DFT results

Within r2SCAN+rVV10, I-42m Cu2CdGeSe4(103) on I-42d CuInSe2(103) is found to have a W_sep of 1.25 J/m², a smallest cross-interface atomic separation of 2.38 angstrom and an interface dipole of -0.358 eV.
Within r2SCAN+rVV10, Pmmn RuB2(110) on I4/mmm Ba2ZrO4(001) is found to have a smallest cross-interface atomic separation of 1.34 angstrom and an interface dipole of 2.97 eV.
Within r2SCAN meta-GGA, MoN₆Sc₅ (C2/m) is found to have a maximum on-site magnetic moment of 1.17 Bohr magnetons, a saturation magnetization of 0.00 T, an absolute DOS spin polarization at EF of 0.00 % and an energy advantage of parallel spin alignment over the best alternative arrangement of -69 meV per magnetic atom.
Within r2SCAN+rVV10, a tetragonal BaNb₇O₉(001)/fcc Cu(110) junction, coincidence cell 3 is found to have a W_sep of 1.45 J/m², a smallest cross-interface atomic separation of 2.03 angstrom and a contact potential difference Φ(BaNb₇O₉) − Φ(Cu) of -1.39 eV.
a 3C-Ag(110)/2H delafossite AgAlO₂(10-10) junction was studied in r2SCAN+rVV10, where its smallest cross-interface atomic separation equals 2.33 angstrom and its interface dipole equals -0.310 eV.
Pt in contact with InAlAs₂(001) was studied in r2SCAN with HSE06 band edges (remark: this method failed a lab check: a barrier's change between two contacts on one III–V crystal; this method failed a lab check: a barrier's change between two nitrides or other such compounds on Si or Ge), where its φBn equals 0.580 eV and its φBp equals 0.780 eV.
Within r2SCAN+rVV10 with HSE06 band edges, a film of trigonal ZrS₂(0001) on cubic AgSbF₆(110) is found to have a valence band offset (ZrS₂ relative to AgSbF₆) of 1.97 eV and a conduction band offset (ZrS₂ relative to AgSbF₆) of 0.307 eV.
Within r2SCAN+rVV10, a hexagonal Zr(10-10)/monoclinic HfSe₃(001) junction (remark: this method failed a lab check: work of separation) is found to have a W_sep of 3.22 J/m².
Within r2SCAN+rVV10, a cubic FeCo(110)/A15 W(110) junction is found to have a W_sep of 4.80 J/m², a smallest cross-interface atomic separation of 2.36 angstrom and a contact potential difference Φ(FeCo) − Φ(W) of 0.201 eV.
Within r2SCAN+rVV10, P63/mmc Zr2N2S(0001) on P-6m2 InSe(0001) is found to have a W_sep of 0.280 J/m², a smallest cross-interface atomic separation of 3.34 angstrom and an interface dipole of 0.00485 eV.
Within r2SCAN+rVV10 with HSE06 band edges, a film of spinel MgSc₂S₄(100) on tetragonal TeO₂(100) is found to have a valence band offset (MgSc₂S₄ relative to TeO₂) of 0.485 eV and a conduction band offset (MgSc₂S₄ relative to TeO₂) of -1.03 eV.
Fd-3m LaPt2(100) on R-3m Bi(0001) was studied in r2SCAN+rVV10, where its W_sep equals 1.53 J/m², its smallest cross-interface atomic separation equals 2.71 angstrom and its contact potential difference Φ(LaPt₂) − Φ(Bi) equals -1.72 eV.
Within r2SCAN+rVV10, a tetragonal BaZrN₂(001)/tetragonal PbTiO₃(210) junction is found to have a smallest cross-interface atomic separation of 1.90 angstrom and an interface dipole of -1.81 eV.
Within r2SCAN+rVV10, the TiO2-ended BaTiO₃(001) (cubic perovskite type)–Co(0001) interface (remark: this method failed a lab check: a work of adhesion's change between two substrates) is found to have a W_sep of 1.71 J/m², a metal–substrate work of adhesion Wa (not exceeding 2σ_metal) of 1.71 J/m² and a contact angle (CA) of 109 deg.
Within r2SCAN+rVV10, CdPSe₃/ZrS₂ bilayer is found to have an areal binding energy of 13.3 meV/Å^2, a d_interlayer of 3.38 angstrom and an interface dipole of -0.124 eV.
Within r2SCAN+rVV10, a monoclinic Ni₃Sn₄(001)/cubic Laves phase NdMg₂(100) junction is found to have a W_sep of 2.20 J/m², a smallest cross-interface atomic separation of 2.56 angstrom and a contact potential difference Φ(Ni₃Sn₄) − Φ(NdMg₂) of 1.31 eV.
a rhombohedral YOF(0001)/tetragonal SnO₂(100) junction was studied in r2SCAN+rVV10, where its W_sep equals 1.14 J/m², its smallest cross-interface atomic separation equals 2.04 angstrom and its interface dipole equals -1.09 eV.
a face-centered cubic Al(111)/tetragonal La₂Pd₂O₅(110) junction was studied in r2SCAN+rVV10 (remark: this method failed a lab check: work of separation), where its W_sep equals 2.29 J/m².
cubic Ge(110) covered by cubic NiAl(110) was studied in r2SCAN+rVV10 with HSE06 band edges (remark: this method failed a lab check: a barrier's change between two metals on one substrate), where its φBn equals 0.485 eV and its φBp equals 0.186 eV.
Within HSE06+SOC, the interface of InAlP (31.25% In) with AlP (substrate: AlP(001)) is found to have a conduction band offset (AlP relative to In₀.₃₁₂₅Al₀.₆₈₇₅P) of -0.116 eV, a valence band offset (In₀.₃₁₂₅Al₀.₆₈₇₅P relative to AlP) of 0.335 eV, a calculated band gap Eg of In₀.₃₁₂₅Al₀.₆₈₇₅P of 2.03 eV and a calculated band gap Eg of AlP of 2.25 eV.
Within r2SCAN+rVV10 with HSE06 band edges, a film of trigonal MgI₂(0001) on trigonal SrMg₂N₂(0001) is found to have a valence band offset (MgI₂ relative to SrMg₂N₂) of -3.05 eV and a conduction band offset (MgI₂ relative to SrMg₂N₂) of -1.85 eV.
a cubic Nb₃Ge(111)/full-Heusler Co₂MnSn(111) junction was studied in r2SCAN+rVV10, where its W_sep equals 5.37 J/m², its smallest cross-interface atomic separation equals 2.43 angstrom and its contact potential difference Φ(Nb₃Ge) − Φ(Co₂MnSn) equals -0.440 eV.
Within r2SCAN meta-GGA, a (116)-oriented Al₅Ni₂Zr surface (I4/mmm) (without spin polarization) is found to have a γ_surf of 1.83 J/m².
a film of CdY on a-HfSiO₄ was studied in r2SCAN meta-GGA (remark: a learned potential made the glass), where its vacuum work function of the separated metal slab equals 2.90 eV and its unrelaxed work of adhesion equals 2.27 J/m².
NbSi2 on InGaP2(001) was studied in r2SCAN with HSE06 band edges (remark: this method failed a lab check: a barrier's change between two contacts on one III–V crystal; this method failed a lab check: a barrier's change between two nitrides or other such compounds on Si or Ge), where its φBn equals 0.775 eV and its φBp equals 0.959 eV.
Within r2SCAN+rVV10, a hexagonal Mg(10-10)/orthorhombic FeSi₂(110) junction (remark: this method failed a lab check: work of separation) is found to have a W_sep of 2.03 J/m².
Within r2SCAN meta-GGA, Li₂NiSn₂ (I4₁/amd) is found to have a shear modulus G of 34 GPa and an E of 85 GPa.
a tetragonal TiAl₃(001)/orthorhombic YSi(010) junction, coincidence cell 4 was studied in r2SCAN+rVV10, where its W_sep equals 2.05 J/m², its smallest cross-interface atomic separation equals 2.62 angstrom and its contact potential difference Φ(TiAl₃) − Φ(YSi) equals 1.84 eV.
Within r2SCAN+rVV10, a hexagonal Ti(10-10)/orthorhombic Sn₂S₃(001) junction (remark: this method failed a lab check: work of separation) is found to have a W_sep of 3.79 J/m².
Within r2SCAN with HSE06 band edges, NiSi2 on Cd2SeTe(110) (remark: this method failed a lab check: a barrier's change between two contacts on one III–V crystal; this method failed a lab check: a barrier's change between two nitrides or other such compounds on Si or Ge) is found to have a φBn of 0.0968 eV and a φBp of 1.00 eV.
the interface of Si with SiGe (15.625% Ge) (substrate: Si₀.₆₈₇₅Ge₀.₃₁₂₅(001)) was studied in HSE06+SOC, where its conduction band offset (Si₀.₈₄₃₇₅Ge₀.₁₅₆₂₅ relative to Si) equals 0.127 eV, its valence band offset (Si relative to Si₀.₈₄₃₇₅Ge₀.₁₅₆₂₅) equals -0.0747 eV, its calculated band gap Eg of Si equals 0.918 eV and its calculated band gap Eg of Si₀.₈₄₃₇₅Ge₀.₁₅₆₂₅ equals 0.970 eV.
a rhombohedral Pt₃Te₄(0001)/half-Heusler LiAlGe(110) junction was studied in r2SCAN+rVV10, where its smallest cross-interface atomic separation equals 2.67 angstrom and its interface dipole equals 0.911 eV.